First-principles data

Zn2SSe (space group P-4m2), +0.8% biaxial strain in the (001) plane by PET-OMAD-S (machine-learned potential) → ΔE vs. the undeformed cell 0.684 meV atom⁻¹, mean biaxial stress (tension positive) 0.654 GPa
WCoPt (space group Imm2), +1% uniaxial strain along [010] by r2SCAN meta-GGA → density of states N(E) averaged over approximately EF ± 0.2 eV 0.714 states/eV per atom, average Fermi velocity 4.366 10⁵ m/s, ΔE vs. the undeformed cell 0.879 meV atom⁻¹, uniaxial tensile stress (negative in compression) 2.093 GPa
RbLi2SbBr6 (space group #148) by DFT (PBEsol) → V/N 33 A^3/atom
MoPt3Al2 (space group #123) by r2SCAN meta-GGA → calculated band gap 0.0 eV
TaW4N5 (space group Amm2) by MACE-MPA-0 (machine-learned potential) → frequency of the lowest Γ-point optical mode (negative values denote imaginary frequencies) 112.9 1/cm
B3N2As (space group #156), P = 2 GPa by HISS → density of states N(E) averaged over approximately EF ± 0.2 eV 0.037 states/eV per atom
CoSi (cobalt monosilicide) (space group #62), biaxial ε∥ = -2.4%, (001) plane by SG4 → density of states N(E) averaged over approximately EF ± 0.2 eV 0.497 states/eV per atom, ΔE vs. the undeformed cell 15.05 meV atom⁻¹, mean biaxial stress (tension positive) -9.247 GPa
alpha-copper gallium oxide, P = 10 GPa by DFT (PBEsol) → static dielectric constant 10
Cu2CdGeSSe3 (space group Cm), at 3 GPa by r2SCAN meta-GGA (remark: without LO-TO splitting) → highest-frequency Γ mode without LO–TO splitting 361 1/cm
Mg2STe (space group P3m1) by HSE06 hybrid DFT → calculated band gap 2.4 eV
Ag3BiS4 (space group I-42m) by r2SCAN meta-GGA → V/N 25 A^3/atom
Nb4Se3S5 (space group #8) by DFT-LDA → density of states N(E) averaged over approximately EF ± 0.4 eV 0.545 states/eV per atom
Mg2ScPd2 (space group C2/m) by PET-MAD-S 1.6 (machine-learned potential) → V/N 18 A^3/atom
TlSbCl6 (space group #12) by HISS → calculated band gap 3.4 eV
SrCaLa2Pt8 (space group C2/m) by r2SCAN meta-GGA → mean Ca–neighbor distance (12 nearest neighbors) 3.252 Å, mean Sr–neighbor distance (12 nearest neighbors) 3.268 Å
δ′-NbN (space group P63/mmc), +1.5% uniaxial strain along [1-100], other dimensions held by HISS → calculated band gap 0.0 eV [observed: unstrained NbN (δ, cubic, Fm-3m): band gap = 0 eV (a metal, no gap)]